When As$_2$SeTe$_2$ (R$\bar{3}$m) is calculated with PET-OMat-S+D3(BJ) (machine-learned potential), the Hill shear modulus is 23.61 GPa, the Hill Young's modulus E$_H$ is 60.25 GPa, the relative total energy (C2/m phase taken as zero) is -74.78 meV atom⁻¹ and the isotropic Poisson ratio (VRH) is 0.276.
When GeSi$_3$TiV (C2) is calculated with PET-MAD-S 1.6 (machine-learned potential), the Hill shear modulus is 119.6 GPa and the Hill Young's modulus E$_H$ is 281.1 GPa.
We ran SevenNet-l3i5 (machine-learned potential) on cobalt iron boride (CoFeB$_2$) (Amm2) and found that its Hill shear modulus is 95.04 GPa, its Hill Young's modulus E$_H$ is 256.0 GPa, its isotropic Poisson ratio (VRH) is 0.347, its polycrystalline longitudinal sound velocity is 7.502 km s⁻¹, its transverse elastic wave velocity in the polycrystal is 3.635 km s⁻¹ and its Debye temperature from elastic constants is 611.4 K.
When GeSi$_7$ (P$\bar{4}$3m) is calculated with GFN1-xTB (tight binding), the Hill shear modulus is 44.85 GPa, the Hill Young's modulus E$_H$ is 113.8 GPa, the elastic stiffness coefficient c$_{11}$ is 126.1 GPa, the elastic stiffness coefficient c$_{12}$ is 59.97 GPa and the elastic stiffness coefficient c$_{44}$ is 55.02 GPa.
We ran GGA-PBE on indium monoselenide (Pnnm) and found that its Hill shear modulus is 13.81 GPa, its Hill Young's modulus E$_H$ is 32.81 GPa, its isotropic Poisson ratio (VRH) is 0.188, its polycrystalline longitudinal sound velocity is 2.536 km s⁻¹ and its transverse elastic wave velocity in the polycrystal is 1.572 km s⁻¹.
We ran GGA-PBEsol on cubic barium titanate (Pm$\bar{3}$m) (P = 4 GPa, initial space group I4/mcm) and found that its Hill shear modulus is 124.3 GPa, its Hill Young's modulus E$_H$ is 308.4 GPa, its elastic stiffness coefficient c$_{11}$ is 351.5 GPa, its elastic stiffness coefficient c$_{12}$ is 121.5 GPa, its elastic stiffness coefficient c$_{44}$ is 130.9 GPa and its enthalpy with the Pm$\bar{3}$m phase taken as zero is -0.08 meV atom⁻¹. In the lab, BaTiO3 (cubic, Pm-3m) at ambient pressure shows a Young's modulus of 120 GPa (ceramic, above Tc), a C11 of 214 GPa, a C12 of 140 GPa and a C44 of 119 GPa. In the lab, BaTiO3 (tetragonal, P4mm) at ambient pressure shows a shear modulus of 67 GPa (polycrystal, 293 K, isotropic average from single-crystal data).
We ran PET-OMAD-S (machine-learned potential) on tantalum molybdenum boride (TaMo$_2$B$_6$) (P6/mmm) and found that its Hill shear modulus is 170.5 GPa, its Hill Young's modulus E$_H$ is 423.0 GPa, its elastic stiffness coefficient c$_{11}$ is 556.6 GPa, its elastic stiffness coefficient c$_{12}$ is 120.2 GPa, its elastic stiffness coefficient c$_{13}$ is 193.1 GPa and its elastic stiffness coefficient c$_{33}$ is 350.2 GPa.
We ran SevenNet-0 (machine-learned potential) on Sc4N3F3 (C2) and found that its Hill shear modulus is 45.03 GPa, its Hill Young's modulus E$_H$ is 119.6 GPa, its isotropic Poisson ratio (VRH) is 0.328, its polycrystalline longitudinal sound velocity is 7.034 km s⁻¹, its transverse elastic wave velocity in the polycrystal is 3.555 km s⁻¹ and its Debye temperature from elastic constants is 504.7 K.
We ran SevenNet-l3i5 (machine-learned potential) on AlBP$_2$ (R3m) and found that its Hill shear modulus is 49.75 GPa, its Hill Young's modulus E$_H$ is 128.2 GPa, its elastic stiffness coefficient c$_{11}$ is 152.9 GPa, its elastic stiffness coefficient c$_{12}$ is 69.08 GPa, its elastic stiffness coefficient c$_{13}$ is 59.74 GPa and its elastic stiffness coefficient c$_{33}$ is 239.0 GPa.
We ran SevenNet-l3i5 (machine-learned potential) on GePbPd$_4$ (P$\bar{6}$m2) and found that its Hill shear modulus is 12.64 GPa, its Hill Young's modulus E$_H$ is 36.77 GPa, its elastic stiffness coefficient c$_{11}$ is 165.8 GPa, its elastic stiffness coefficient c$_{12}$ is 156.0 GPa, its elastic stiffness coefficient c$_{13}$ is 97.96 GPa and its elastic stiffness coefficient c$_{33}$ is 182.9 GPa.
When ordered ZnTe₀.₅S₀.₂₅Se₀.₂₅ (C2) (C2 order) is calculated with PET-OMat-S (machine-learned potential), the Hill shear modulus is 24.61 GPa, the Hill Young's modulus E$_H$ is 63.50 GPa, the maximum zone-centre vibrational frequency of the computational cell is 259.7 1/cm, the E − E(Amm2 ordering) is -1.956 meV atom⁻¹, the isotropic Poisson ratio (VRH) is 0.290 and the polycrystalline longitudinal sound velocity is 4.044 km s⁻¹.
When vanadium hafnium niobium oxide (VHf$_2$NbO$_8$) (Cmm2) is calculated with PET-OMat-S (machine-learned potential), the Hill shear modulus is 83.04 GPa, the Hill Young's modulus E$_H$ is 219.0 GPa, the isotropic Poisson ratio (VRH) is 0.319, the polycrystalline longitudinal sound velocity is 6.612 km s⁻¹, the transverse elastic wave velocity in the polycrystal is 3.412 km s⁻¹ and the Debye temperature from elastic constants is 494.1 K.
When yttrium nitride (P6$_3$/mmc) is calculated with GGA-PBEsol, the Hill shear modulus is 52.34 GPa, the Hill Young's modulus E$_H$ is 139.5 GPa and the isotropic Poisson ratio (VRH) is 0.332.
We ran PET-OMat-S (machine-learned potential) on AlIn$_2$N$_6$Sc$_2$Y (Cm) and found that its Hill shear modulus is 43.83 GPa and its Hill Young's modulus E$_H$ is 117.8 GPa.
We ran PET-OMat-S+D3(BJ) (machine-learned potential) on Al$_2$AsP (Cm) and found that its Hill shear modulus is 42.48 GPa, its Hill Young's modulus E$_H$ is 108.5 GPa, its isotropic Poisson ratio (VRH) is 0.278, its Vickers hardness (empirical model) is 6.414 GPa, its polycrystalline longitudinal sound velocity is 6.678 km s⁻¹ and its transverse elastic wave velocity in the polycrystal is 3.706 km s⁻¹.
We ran PET-OMAD-S (machine-learned potential) on copper zirconium nitride (Cu$_2$ZrN$_2$) (P$\bar{3}$m1) and found that its Hill shear modulus is 75.28 GPa, its Hill Young's modulus E$_H$ is 197.9 GPa, its elastic stiffness coefficient c$_{11}$ is 365.1 GPa, its elastic stiffness coefficient c$_{12}$ is 139.8 GPa, its elastic stiffness coefficient c$_{13}$ is 153.4 GPa and its elastic stiffness coefficient c$_{33}$ is 158.0 GPa.